Computed values

AlN (000-1) surface, H-covered, reaction Zn(C2H5)2(g) + H* → ZnC2H5* + C2H6(g) (exchange with a surface group; the molecule's C atom bonds to the surface group's H atom, and the rest of the molecule stays on the surface) at a surface N atom, 3/4-monolayer H on the top-layer atoms, 1.00 nm² in-plane cell; r2SCAN+rVV10 (remark: its k-points omit Γ, so the gap may be too wide); post-reaction slab LUMO (vs. vacuum, any volatile product removed) -1.07 eV
β-Si3N4(0001) (NH2: 6.0/nm², NH: 6.0/nm²), reaction N-SiH2(NHtBu)* + NH2 → N-SiH(NHtBu)* + NH3 (hydrogen abstraction by a radical; following N-H* + SiH2(NHtBu)2 → N-SiH2(NHtBu)* + tBuNH2; the grafted Si is bonded to one NH of the surface), 1.50 nm² supercell; HSE06-D3(BJ)//r2SCAN+rVV10; post-reaction slab LUMO (vs. vacuum, any volatile product removed) -1.64 eV
hydroxylated α-Al2O3(0001) with 15.3 bridging OH per nm², reaction O-Ta(NMe2)4* + H2O → O-Ta(NMe2)3(OH)* + HNMe2 (co-reactant's ligand exchange; following O-H* + Ta(NMe2)5 → O-Ta(NMe2)4* + HNMe2; the grafted Ta is bonded to one O of the surface), 1.37 nm² supercell; HSE06-D3(BJ)//r2SCAN+rVV10; post-reaction slab LUMO (vs. vacuum, any volatile product removed) -0.99 eV
(101) face of α-cristobalite (SiO2) bearing 4.9 single silanols (≡Si–OH) per square nanometre, reaction O-H* + TiCp(OMe)3 → O-Ti(C5H5)(OMe)2* + MeOH (first ligand exchange), 1.63 nm² supercell; HSE06-D3(BJ)//r2SCAN+rVV10; post-reaction slab LUMO (vs. vacuum, any volatile product removed) -1.77 eV